a-SiO2 (4.1 OH/nm²), reaction O-H* + Ta(NtBu)(NMe2)3 → O-Ta(NtBu)(NMe2)2* + HNMe2 (Ta(NtBu)(NMe2)3 = (tert-butylimido)tris(dimethylamido)tantalum) at a full inhibitor layer of (dimethylamino)trimethylsilane (bound by SiMe3(NMe2) + H* → SiC3H9* + C2H7N; 2.8 per nm²), less one molecule per cell,, lateral cell area: 1.45 nm²
functional: optB88-vdW//r2SCAN+rVV10
remark: not checked against measurements; one patch of a glass that a learned potential made; the slab has a lower form
reaction energy (from the separated reactants to the adsorbed products): -1.88 eV
reaction energy (from the separated reactants to the separated products): -1.08 eV

clean Ru(10-10), bis(ethylcyclopentadienyl)ruthenium adsorbed on a full inhibitor layer of (dimethylamino)trimethylsilane (bound by SiMe3(NMe2) → SiC5H14N* + ½ H2; 2.2 per nm²), less one molecule per cell,, surface cell area 0.92 nm², p = 10 Pa
functional: transition-state theory on optB88-vdW//r2SCAN+rVV10
remark: not checked against measurements; crowded by its periodic images; its electronic state is in doubt; r2SCAN+rVV10's magnetism here may be an artefact; with estimated vibrations
log10 of the equilibrium fractional coverage by the intact molecule, ignoring reactions (250 °C): -1.1

W native oxide, modeled as a-WO3 with 4.1 OH/nm², reaction [C2H3O2]* + MoCl5 → Cl* + [C2H3O2]MoCl4 at a full inhibitor layer of acetic acid (bound by AcOH + OH* → C2H3O2* + H2O; 3.4 per nm²), surface cell area 1.46 nm², p = 10 Pa
functional: transition-state theory on HSE06-D3(BJ)//r2SCAN+rVV10
remark: not checked against measurements; from a constrained structure, not a true saddle; one patch of a glass that a learned potential made; with estimated vibrations
log10 of the net rate per site in s⁻¹, ignoring competing reactions (250 °C): -9.2
log10 of the net rate per site in s⁻¹, ignoring competing reactions (400 °C): -7.4
log10 of the net rate per site in s⁻¹, ignoring competing reactions (550 °C): -6.3

hydroxylated m-ZrO2(-111) with 4.5 × 10¹⁴ bridging OH/cm², reaction O-H* + Zr(NMe2)4 → O-Zr(NMe2)3* + HNMe2 (Zr(NMe2)4 = tetrakis(dimethylamido)zirconium) at a full inhibitor layer of butanethiol (bound by BuSH + OH* → C4H9S* + H2O; 3.0 per nm²), less one molecule per cell,, surface cell area 1.33 nm², p = 10 Pa
functional: transition-state theory on ωB97M-V//r2SCAN+rVV10
remark: not checked against measurements; other bonds change too; with estimated vibrations
log10 of the rate constant of desorption of the gaseous product in s⁻¹ (250 °C): 11.8

clean Cu(111), AlCl3 adsorbed on a full inhibitor layer of aniline (bound by aniline → C6H6N* + ½ H2; 5.4 per nm²), less one molecule per cell,, lateral cell area: 1.48 nm²
functional: r2SCAN+rVV10
remark: not checked against measurements; it binds more strongly between the inhibitors
molecular adsorption energy (negative if bound): -0.98 eV

clean W(110), reaction [C4H10Si]H* + HfCl4 → [C4H10Si]HfCl3* + HCl at a full inhibitor layer of butylsilane (bound by SiH3(nBu) → SiC4H11* + ½ H2; 4.7 per nm²), less one molecule per cell,, surface cell area 1.48 nm², p = 10 Pa
functional: transition-state theory on r2SCAN+rVV10
remark: not checked against measurements; from a constrained structure, not a true saddle; the reference layer relaxed to a lower form; the top may be a constrained point on the way into the layer; with estimated vibrations
Arrhenius activation energy of the reaction from the adsorbed state (250 °C): 0.54 eV
log10 of the prefactor of the reaction from the adsorbed state in s⁻¹ (250 °C): 11.6
log10 of the rate constant of the reaction from the adsorbed state in s⁻¹ (250 °C): 6.4
log10 of the reaction probability per collision (250 °C): -5.0

clean TiN(100), reaction [C2H5S]* + Mo(CO)6 → [C2H5S]Mo(CO)5* + CO at a full inhibitor layer of ethanethiol (bound by EtSH → C2H5S* + ½ H2; 5.0 per nm²), less one molecule per cell,, lateral cell area: 1.78 nm²
functional: rev-vdW-DF2//r2SCAN+rVV10
remark: not checked against measurements
transition-state energy (relative to the separated reactants): 0.53 eV
activation barrier (from the adsorbed state): 0.93 eV

Si(100)-(2×1), with one H on each dimer atom, carrying the product of Si-H* + Mo(NMe2)4 → Si-Mo(NMe2)3* + HNMe2, reaction Mo(NMe2)3* + H2 → MoH(NMe2)2* + HNMe2, lateral cell area: 1.18 nm²
functional: rev-vdW-DF2//r2SCAN+rVV10
remark: not checked against measurements; a lower path may exist; the precursor's own reaction is doubtful
activation barrier (from the adsorbed state): 1.13 eV
transition-state energy (relative to the separated reactants): 0.87 eV

bare amorphous HfO2, reaction Ru(EtCp)2 → Ru(EtCp)* + EtCp* (Ru(EtCp)2 = bis(ethylcyclopentadienyl)ruthenium), 1.19 nm² cell
functional: ωB97M-V//r2SCAN+rVV10
remark: not checked against measurements; one patch of a glass that a learned potential made
reaction energy (from the separated reactants to the adsorbed products, with the surface annealed): -0.82 eV

clean CoSi2(111) whose top three atomic planes are Si, Co and Si, in that order, reaction Hf(NMe2)4 → C8H23HfN4* + H* (by C-H scission; Hf(NMe2)4 = tetrakis(dimethylamido)hafnium) at a full inhibitor layer of aniline (bound by aniline → C6H6N* + H*; 3.6 per nm²), less one molecule per cell,, surface cell area 1.10 nm², p = 10 Pa
functional: transition-state theory on r2SCAN+rVV10
remark: not checked against measurements; an unconfirmed saddle; assumes that the H is carried off; with estimated vibrations
log10 of the net rate per site in s⁻¹, ignoring competing reactions (150 °C): -7.4
log10 of the net rate per site in s⁻¹, ignoring competing reactions (250 °C): -7.6
log10 of the net rate per site in s⁻¹, ignoring competing reactions (350 °C): -7.8

clean Ir(111), reaction Ru(EtCp)2 → Ru(EtCp)* + EtCp* (Ru(EtCp)2 = bis(ethylcyclopentadienyl)ruthenium) at a full inhibitor layer of (dimethylamino)trimethylsilane (bound by SiMe3(NMe2) → SiC5H14N* + ½ H2; 1.9 per nm²), lateral cell area: 1.59 nm²
functional: r2SCAN+rVV10
remark: not checked against measurements; a higher saddle may lie on the way; the inhibitors move aside, over an unknown barrier; the top may be a constrained point on the way into the layer
transition-state energy (relative to the separated reactants): 1.69 eV
shift of the transition-state energy by the inhibitor (inhibited less uninhibited surface, each at its best site): 4.10 eV

amorphous TiO2 with 4.1 OH/nm², functionalized by O-H* + MoOCl4 → O-MoOCl3* + HCl, reaction MoOCl3* + H2 → MoHCl3(OH)*, surface cell area 1.46 nm², p = 10 Pa
functional: transition-state theory on optB88-vdW//r2SCAN+rVV10
remark: not checked against measurements; one patch of a glass that a learned potential made; the product can fall back, so it assumes a further step that takes 1 s; with estimated vibrations
log10 of the net rate per site in s⁻¹, ignoring competing reactions (150 °C): -19.0
log10 of the net rate per site in s⁻¹, ignoring competing reactions (250 °C): -17.3
log10 of the net rate per site in s⁻¹, ignoring competing reactions (350 °C): -16.2
log10 of the net rate per site in s⁻¹, ignoring competing reactions (450 °C): -15.3